DFT results

According to PBEsol, SrTiSb (space group I4/mmm) has a density of states within about 0.2 eV of the Fermi energy of 1.064 states/eV per atom. According to r²SCAN+SOC, TiAgZn2 (space group Fm-3m) has a density of states within about 0.2 eV of the Fermi energy of 0.588 states/eV per atom and an average v_F of 3.553 10⁵ m/s. At the LDA level, TaZrC2 (space group Pmmn) shows a density of states within about 0.2 eV of the Fermi energy of 0.285 states/eV per atom. According to PBEsol, Co5Al4Ge (space group P4/mmm) (+0.5% uniaxial strain along [001]) has a density of states within about 0.2 eV of the Fermi energy of 0.508 states/eV per atom, a spin polarisation of the electronic states near the Fermi level of 25.27 %, a largest atomic spin magnetic moment of 0.556 Bohr magnetons, a strain-induced change in total energy of 0.094 meV/atom and a uniaxial stress σ (positive in tension) of 0.868 GPa. According to SG4, LaAlSi2 (space group P-3m1) has a density of states within about 0.2 eV of the Fermi energy of 0.316 states/eV per atom. At the HSEsol+SOC level, rutile tungsten dioxide ((100) in-plane biaxial strain of -0.5%) shows a density of states within about 0.2 eV of the Fermi energy of 0.163 states/eV per atom. At the AM05 level, Y2NiZnSi2 (space group Pmm2) shows a density of states within about 0.2 eV of the Fermi energy of 0.669 states/eV per atom. At the PBEsol level, VAl (space group Cmmm) shows a density of states within about 0.2 eV of the Fermi energy of 0.606 states/eV per atom, an average v_F of 3.645 10⁵ m/s, a free-carrier plasma energy averaged over all directions of 4.681 eV and a direction-averaged ρλ of 10.96 10⁻¹⁶ Ω m². At the r²SCAN level, WTi2Ru5 (space group Fmm2) shows a density of states within about 0.2 eV of the Fermi energy of 0.950 states/eV per atom. At the HISS level, Li2Si (space group R-3m) shows a density of states within about 0.2 eV of the Fermi energy of 0.147 states/eV per atom. At the TM level, BaCu2P2 (space group I4/mmm) shows a density of states within about 0.2 eV of the Fermi energy of 0.484 states/eV per atom. At the AM05 level, Si4GeSn3 (space group P2) (-1.2% uniaxial deformation along [001]) shows a density of states within about 0.2 eV of the Fermi energy of 0.036 states/eV per atom, a strain-induced change in total energy of 0.863 meV/atom and a uniaxial stress σ (positive in tension) of -0.878 GPa. According to PBEsol, Pd2AgZn (space group P4/mmm) (cell parameters taken from Au2AgZn) has a density of states within about 0.2 eV of the Fermi energy of 0.263 states/eV per atom, a free-carrier plasma energy averaged over all directions of 6.239 eV, an in-plane Drude plasma frequency of 6.169 eV, a Drude plasma frequency for light polarized along c of 6.377 eV, a direction-averaged ρλ of 12.14 10⁻¹⁶ Ω m² and a resistivity–mean free path product in the basal plane of 12.48 10⁻¹⁶ Ω m². At the HSE06 level, MnNi5 (space group Cmmm) (+1.12% shear deformation between [100] and [010]) shows a density of states within about 0.2 eV of the Fermi energy of 0.291 states/eV per atom, a spin polarisation of the electronic states near the Fermi level of -25.03 %, a largest atomic spin magnetic moment of 4.001 Bohr magnetons, a strain-induced change in total energy of 0.426 meV/atom and a σ_shear of 1.090 GPa. According to HSE12s, TaNb2Mo (space group Immm) has a density of states within about 0.2 eV of the Fermi energy of 0.820 states/eV per atom and an average v_F of 5.087 10⁵ m/s. According to HISS, MnGaSi (space group I4/mmm) has a density of states within about 0.2 eV of the Fermi energy of 0.164 states/eV per atom, an arithmetic mean of the Voigt and Reuss shear moduli of 101.8 GPa, a modulus of elasticity (Hill average) of 253.5 GPa, an elastic tensor component C11 of 316.4 GPa, an elastic tensor component C12 of 103.8 GPa and an elastic tensor component C13 of 77.30 GPa. At the PBEsol level, HfZr2Ru3 (space group P4/mmm) (uniaxially strained by -4.5% along [001], zero transverse strain) shows a density of states within about 0.2 eV of the Fermi energy of 0.311 states/eV per atom, a strain-induced change in total energy of 41.92 meV/atom and a uniaxial stress σ (positive in tension) of -18.78 GPa. According to PBEsol, PbO2 (space group C2/m) (+3% uniaxial strain along [010], other dimensions held) has a density of states within about 0.2 eV of the Fermi energy of 0.196 states/eV per atom, a strain-induced change in total energy of 8.328 meV/atom and a uniaxial stress σ (positive in tension) of 5.795 GPa. According to TM, HfAg2 (space group P6/mmm) has a density of states within about 0.2 eV of the Fermi energy of 0.599 states/eV per atom and an average v_F of 5.278 10⁵ m/s. According to LDA, Sr2MnO3 (space group Immm) has a density of states within about 0.2 eV of the Fermi energy of 0.197 states/eV per atom, a spin polarisation of the electronic states near the Fermi level of -28.07 % and a largest atomic spin magnetic moment of 3.086 Bohr magnetons. At the AM05 level, NbRuFe4 (space group F-43m) shows a density of states within about 0.2 eV of the Fermi energy of 1.399 states/eV per atom, a spin polarisation of the electronic states near the Fermi level of -19.27 % and a largest atomic spin magnetic moment of 1.895 Bohr magnetons. According to r²SCAN, Au2PdIn (space group I4/mmm) has a density of states within about 0.2 eV of the Fermi energy of 0.338 states/eV per atom and an average v_F of 10.74 10⁵ m/s. At the PBEsol+SOC level, Hf2IrCo3 (space group R-3m) shows a density of states within about 0.2 eV of the Fermi energy of 1.182 states/eV per atom, a largest atomic spin magnetic moment of 1.024 Bohr magnetons and a maximum absolute local orbital moment of 0.068 Bohr magnetons. According to PBEsol, Tl4GeSb2Te (space group I-42m) has a density of states within about 0.2 eV of the Fermi energy of 0.098 states/eV per atom, an arithmetic mean of the Voigt and Reuss shear moduli of 14.15 GPa, a modulus of elasticity (Hill average) of 37.40 GPa, an elastic tensor component C11 of 46.42 GPa, an elastic tensor component C12 of 29.27 GPa and an elastic tensor component C13 of 28.89 GPa.